Within r²SCAN+rVV10, CsK(OH)2·4H2O (space group No. 99) is found to have a density of 2.65 g/cm³, an energy above competing phases of 3 meV/atom and a cohesive energy of 3.60 eV/atom. Within r2SCAN meta-GGA, Heusler Co2MnGa (space group Fm-3m) is found to have a shear modulus of 102 GPa and a Young's modulus of 261 GPa. LiBa5Nb4O15 (space group No. 166) was studied in r2SCAN meta-GGA, where its density equals 6.23 g/cm³, its energy above competing phases equals 2 meV/atom, its cohesive energy equals 6.34 eV/atom and its states at Fermi level equals 0.11 per eV per atom. KCu2TaSe4 (space group No. 40) was studied in DD-r²SCANH with spin-orbit coupling, where its theoretical band gap equals 2.90 eV.